DFT results

CdInAlGeN4 (Pc, monoclinic), vacant N site
functional: the study of a defect in DD-RSH-CAM (with r²SCAN+rVV10's lattice and size correction)
DD-RSH-CAM energy separation between the deepest anion vacancy level and the nearer band edge: 0.87 eV

Zn2InGaAl2Sn2N8 (Pc, monoclinic), vacant N site
functional: the study of a defect in DD-RSH-CAM (with r²SCAN+rVV10's lattice and size correction)
DD-RSH-CAM energy separation between the deepest anion vacancy level and the nearer band edge: 0.47 eV